{"formula": "Ba-doped antipolar orthorhombic Pbca ZrO2 with 6.25% Ba on the cation sites and 3.12% charge-compensating O vacancies on the O sites", "case": "clamped to the polar phase's (111) plane at 0% biaxial strain, in its own lowest orientation, one quasi-random Zr30Ba2O62 cell", "xc": "r2SCAN+rVV10", "effective coordination number of Ba": 7.2, "mean bond length of Ba [Å]": 2.641, "effective coordination number of Zr": 6.5, "mean bond length of Zr [Å]": 2.143, "effective coordination number of O": 3.2, "mean bond length of O [Å]": 2.142}